Simulation summary

compound, symmetry, system, method, remark, result
Si, "Fd-3m, #227", "cleavage along a (111) plane doped with Sn at Si sites, 1 Sn per 4 primitive in-plane unit cells (planar density 1.95 × 10¹⁴ cm⁻²), electrically neutral cell, fracture plane between layers initially 2.36 Å apart", DFT-r2SCAN, "not checked against measurements; may depend on the slab's thickness; less certain, as the guest may lift the face's reconstruction", "change in the relaxed work of separation per Sn atom (its segregation energy from the crystal to the new surface, negative if it embrittles) -0.78 eV; relative change in the relaxed work of separation (from the pure crystal's) -8.0 %; relaxed work of separation (both faces together) 2.79 J/m²"
Cu, "Fm-3m, #225", "cleavage along a (111) plane doped with Sn at Cu sites, 1 Sn per 4 primitive in-plane unit cells (planar density 4.52 × 10¹⁴ cm⁻²), electrically neutral cell, fracture plane between layers initially 2.06 Å apart", r2SCAN+rVV10 on r2SCAN geometries, the same calculation in r2SCAN missed its lab check, "change in the relaxed work of separation per Sn atom (its segregation energy from the crystal to the new surface, negative if it embrittles) -1.62 eV; relative change in the relaxed work of separation (from the pure crystal's) -31.6 %"
Co, "P6_3/mmc, #194", "cleavage along a (0001) plane doped with Sn at Co sites, 1 Sn per 4 primitive in-plane unit cells (planar density 4.78 × 10¹⁴ cm⁻²), electrically neutral cell, fracture plane between layers initially 1.98 Å apart", DFT-PBEsol, this method missed its lab check, "change in the relaxed work of separation per Sn atom (its segregation energy from the crystal to the new surface, negative if it embrittles) -2.19 eV; relative change in the relaxed work of separation (from the pure crystal's) -33.2 %"